Simulation summary

PBEsol gives spinel CdGa2O4 in Fd-3m a mean lattice thermal conductivity at 300 K of 11.71 W/(m K) and a mean lattice thermal conductivity at 300 K with a single isotope of each element of 11.84 W/(m K).